Computed values

Within r2SCAN meta-GGA, Nb3Mo3PbSi (space group R3) is found to have an average DOS within approximately ±0.4 eV of the Fermi level of 0.441 states/eV per atom.
Within SOGGA, La3Ag4Sn2Ge2 (space group C2/m) is found to have an average DOS within approximately ±0.4 eV of the Fermi level of 0.305 states/eV per atom.
Within r2SCAN meta-GGA, a neutral platinum vacancy in Co2PtNi (space group P4/mmm) (simulation box of 32 atoms) is found to have an average DOS within approximately ±0.4 eV of the Fermi level of 0.858 states/eV per atom, a spin polarisation near the Fermi level of -67.64 %, a total spin moment per cell of 40.7 μB and a maximum local spin moment of 2.131 μB.
Y3AuAl3Si2 (space group P31m) was studied in r2SCAN+SOC, where its average DOS within approximately ±0.4 eV of the Fermi level equals 0.416 states/eV per atom.
Within HSE06 hybrid DFT, lutetium substituting for iridium in IrGe4 (space group P3121) (1-in-6 replacement) is found to have an average DOS within approximately ±0.4 eV of the Fermi level of 0.233 states/eV per atom.
Within DFT (PBEsol), Ag substituting for Rh in ScRh2Pt (space group P4/mmm) (25% Ag) is found to have an average DOS within approximately ±0.4 eV of the Fermi level of 0.799 states/eV per atom.
Within rev-vdW-DF2, Pt3SSe3Te2 (space group Cm) is found to have an average DOS within approximately ±0.4 eV of the Fermi level of 0.258 states/eV per atom.
A neutral silver vacancy in ZrNi4Ag (space group F-43m) (simulation box of 24 atoms) was studied in HSE12, where its average DOS within approximately ±0.4 eV of the Fermi level equals 0.426 states/eV per atom.
Gallium substituting for silicon in Fe5B2Si (space group Fmmm) (1-in-4 replacement) was studied in r2SCAN meta-GGA, where its average DOS within approximately ±0.4 eV of the Fermi level equals 0.546 states/eV per atom, its spin polarisation near the Fermi level equals -38.10 %, its total spin moment per cell equals 42.88 μB and its maximum local spin moment equals 2.490 μB.
BaMg2Au2 (space group I4/mmm) was studied in r2SCAN+D4, where its average DOS within approximately ±0.4 eV of the Fermi level equals 0.479 states/eV per atom.
Within AM05, LaNiGa3 (space group I4mm) is found to have an average DOS within approximately ±0.4 eV of the Fermi level of 0.505 states/eV per atom.
Fe3PtNi2 (space group Pmma) was studied in HISS, where its average DOS within approximately ±0.4 eV of the Fermi level equals 0.234 states/eV per atom, its spin polarisation near the Fermi level equals -17.76 % and its maximum local spin moment equals 3.488 μB.
LaPdAuSn2 (space group P-1) was studied in HSE06 hybrid DFT, where its average DOS within approximately ±0.4 eV of the Fermi level equals 0.357 states/eV per atom.
A neutral Te vacancy (site 2 of 5) in Pd4Te5S3 (space group P3m1) (36-atom cell) was studied in r2SCAN meta-GGA, where its average DOS within approximately ±0.4 eV of the Fermi level equals 0.396 states/eV per atom.
Ta8Ga (space group Immm) was studied in DFT (PBEsol), where its average DOS within approximately ±0.4 eV of the Fermi level equals 0.924 states/eV per atom.
Within HISS, a neutral hafnium vacancy (site 3 of 6) in Hf6ZrCN6 (space group R3m) (simulation box of 42 atoms) is found to have an average DOS within approximately ±0.4 eV of the Fermi level of 0.191 states/eV per atom.
Within vdW-DF3-opt1, a neutral rubidium vacancy in Rb2NaNbOF5 (space group I4mm) (simulation box of 30 atoms) (remark: doubtful: the average over energy may be far from the value at the Fermi level itself, and can even change the other way) is found to have an average DOS within approximately ±0.4 eV of the Fermi level of 0.291 states/eV per atom.
Within DFT-LDA, Mg substituting for Ag in Y5Rh2Ag (space group Fmmm) (1 in 4) is found to have an average DOS within approximately ±0.4 eV of the Fermi level of 0.959 states/eV per atom.
Within DFT (PBEsol), a neutral manganese vacancy in MnPd7 (space group Fm-3m) (simulation box of 32 atoms) (remark: not the ground state) is found to have an average DOS within approximately ±0.4 eV of the Fermi level of 1.277 states/eV per atom, a spin polarisation near the Fermi level of 0.48 % and a maximum local spin moment of 4.077 μB.
Within r2SCAN meta-GGA, platinum substituting for silicon in fluorite-type CoSi2 (1-in-16 replacement) is found to have an average DOS within approximately ±0.4 eV of the Fermi level of 0.348 states/eV per atom.
NbFeIrNi (space group Pmmm) was studied in r2SCAN meta-GGA, where its average DOS within approximately ±0.4 eV of the Fermi level equals 0.471 states/eV per atom, its spin polarisation near the Fermi level equals -42.57 % and its maximum local spin moment equals 2.459 μB.
A neutral gallium vacancy (11-fold site) in BaNi4Ga6 (space group P-6m2) (simulation box of 33 atoms) was studied in HISS, where its average DOS within approximately ±0.4 eV of the Fermi level equals 0.324 states/eV per atom.
Within HSE06 hybrid DFT, Bi substituting for Se (next to 1 Mo and 2 W) in W2TiMoSe8 (space group Pmm2) (1 in 16) is found to have an average DOS within approximately ±0.4 eV of the Fermi level of 0.268 states/eV per atom.
Chromium substituting for titanium in rock salt TiC (space group Fm-3m) (x_Cr = 12.5%) was studied in MS-B86bl, where its average DOS within approximately ±0.4 eV of the Fermi level equals 0.297 states/eV per atom, its spin polarisation near the Fermi level equals 51.18 %, its total spin moment per cell equals 1.808 μB and its maximum local spin moment equals 1.602 μB.